First-principles data

At the r²SCAN+rVV10 level, a-Hf30.6Si7.7O32.1N29.6 (remark: a learned potential made the glass) shows a mass density (ρ) of 8.77 g/cm^3.
At the r²SCAN+rVV10 level, a-Al13.2Sn11.7In7.5Ga5.3O62.3 (remark: a learned potential made the glass) shows a harmonic vibrational heat capacity per unit mass at 100 K of 0.172 J/g·K, a harmonic vibrational heat capacity per unit mass at 150 K of 0.267 J/g·K, a harmonic vibrational heat capacity per unit mass at 200 K of 0.346 J/g·K, a harmonic vibrational heat capacity per unit mass at 250 K of 0.407 J/g·K, a harmonic vibrational heat capacity per unit mass at 300 K of 0.453 J/g·K and a harmonic vibrational heat capacity per unit mass at 400 K of 0.514 J/g·K.
According to r²SCAN, Ce on Si's site in amorphous HfSiO4 (mean over sites) (remark: the same calculation in HSE06 failed its lab check; a learned potential made the glass) has a trap level E_t − E_v (+/0) of 0.00 eV and a trap level E_t − E_v (0/-) of 2.94 eV.
According to r²SCAN+rVV10, a-Sn17.4Ga16.7Zn3O62.9 (remark: a learned potential made the glass) has a minimum thermal conductivity at 300 K (Cahill-Pohl model) of 1.0 W/(m·K), a high-temperature k_min from the Cahill model of 1.2 W/(m·K), a P-wave velocity V_P of 5.47 km s⁻¹ and a transverse sound velocity v_t of 2.86 km s⁻¹.
According to r²SCAN+rVV10, a-GeSiTe2 (remark: a learned potential made the glass; this method failed its lab check; its conductivities tend to be low) has a vibrational thermal conductivity at 600 K in the Allen–Feldman model of 0.150 W/(m·K).
According to r²SCAN+rVV10, a-Al30.8Ge7.7O61.5 (remark: a learned potential made the glass) has a harmonic vibrational heat capacity per unit mass at 500 K of 0.879 J/g·K and a harmonic vibrational heat capacity per unit mass at 600 K of 0.925 J/g·K.
At the HSE06 level, Hf on La's site in amorphous La2O3 (mean over sites) (remark: this method failed its lab check; a learned potential made the glass; the carrier often lies away from the defect) shows a trap level E_t − E_v (+/0) of 4.05 eV, a trap depth E_c − E_t (+/0) of 0.74 eV, a trap level E_t − E_v (0/-) of 4.13 eV, a trap depth E_c − E_t (0/-) of 0.66 eV, a trap level E_t − E_v (+/-) of 4.09 eV and a trap depth E_c − E_t (+/-) of 0.70 eV.
According to r²SCAN, the Si_Te defect in a-TeO2 (mean over sites, Fermi level at the valence band's top, against Si and trigonal Te) (remark: the same calculation in HSE06 failed its lab check; a learned potential made the glass) has a defect formation energy (q = +1) of -5.52 eV, a defect formation energy (q = 0) of -5.28 eV, a defect formation energy (q = -1) of -2.88 eV and a defect formation energy (q = -2) of -1.23 eV.
According to r²SCAN+rVV10, a-SiC:H (14 at.% Si, 65 at.% C and 21 at.% H, 1.864 g/cc) (remark: a learned potential made the glass) has a minimum thermal conductivity at 300 K (Cahill-Pohl model) of 1.5 W/(m·K), a high-temperature k_min from the Cahill model of 2.1 W/(m·K), a P-wave velocity V_P of 8.57 km s⁻¹ and a transverse sound velocity v_t of 5.00 km s⁻¹.
At the r²SCAN+rVV10 level, a-Si:H (88 at.% Si and 12 at.% H, 2.167 g/cc) (remark: a learned potential made the glass) shows a harmonic vibrational heat capacity per unit mass at 500 K of 0.883 J/g·K and a harmonic vibrational heat capacity per unit mass at 600 K of 0.910 J/g·K.
At the r²SCAN+rVV10 level, a-Si20.5Ca10.2La7.2O62 (remark: a learned potential made the glass) shows a harmonic vibrational heat capacity per unit mass at 100 K of 0.240 J/g·K, a harmonic vibrational heat capacity per unit mass at 150 K of 0.356 J/g·K, a harmonic vibrational heat capacity per unit mass at 200 K of 0.445 J/g·K, a harmonic vibrational heat capacity per unit mass at 250 K of 0.515 J/g·K, a harmonic vibrational heat capacity per unit mass at 300 K of 0.571 J/g·K and a harmonic vibrational heat capacity per unit mass at 400 K of 0.650 J/g·K.
According to r²SCAN+rVV10, a-Ta5.2Zr4.9La1.6Te20.9O67.3 (remark: a learned potential made the glass) has a mass density (ρ) of 5.85 g/cm^3.
According to r²SCAN, amorphous molybdenum-titanium-nitrogen (47 at.% Mo, 20 at.% Ti and 33 at.% N) (remark: a learned potential made the glass) has a mass density (ρ) of 7.76 g/cm^3.
At the r²SCAN+rVV10 level, a-Hf17.3Zr9.9Y4.1Ti2.7O66 (remark: a learned potential made the glass) shows a mass density (ρ) of 7.40 g/cm^3.
According to r²SCAN, amorphous tungsten-silicon (44 at.% W and 56 at.% Si) (remark: a learned potential made the glass) has a harmonic vibrational heat capacity per unit mass at 500 K of 0.246 J/g·K and a harmonic vibrational heat capacity per unit mass at 600 K of 0.250 J/g·K.
At the r²SCAN with HSE06's shift level, amorphous germanium-selenium-sulfur (13 at.% Ge, 57 at.% Se and 30 at.% S) (remark: a learned potential made the glass; this method failed a lab check: Tauc gap, between like materials) shows a calculated E_Tauc of 1.869 eV.